Calculations on the reaction Ru(tmm)(CO)3 → Ru(tmm)(CO)2* + CO (Ru(tmm)(CO)3 = tricarbonyl(trimethylenemethane)ruthenium) at a full inhibitor layer of aniline (bound by aniline → C6H6N* + H*; 1.4 per nm²), less one molecule per cell, on dried amorphous SiO2, with strained, exposed Si and 1.4 free OH per nm² (1.45 nm² cell) with r2SCAN+rVV10 (remark: an unconfirmed saddle; one patch of a glass that a learned potential made; the slab has a lower form) yield a reacting Ru-O distance at the transition state of 2.58 Å and a reacting Ru-C distance at the transition state of 2.60 Å.
Calculations on the reaction [C6H15O3Si]* + Ru(EtCp)2 → EtCp* + [C6H15O3Si]Ru(EtCp)* (Ru(EtCp)2 = bis(ethylcyclopentadienyl)ruthenium) at a full inhibitor layer of trimethoxy(propyl)silane (bound by Si(nPr)(OMe)3 → SiC6H15O3* + ½ H2; 1.9 per nm²) on bare Ru(0001) (1.57 nm² cell) with r2SCAN+rVV10 yield a reacting Ru-O distance at the transition state of 2.22 Å, a reacting Ru-C distance at the transition state, shortest of 6 of 2.24 Å and a reacting ruthenium–carbon distance at the transition state, longest of 6 of 4.73 Å.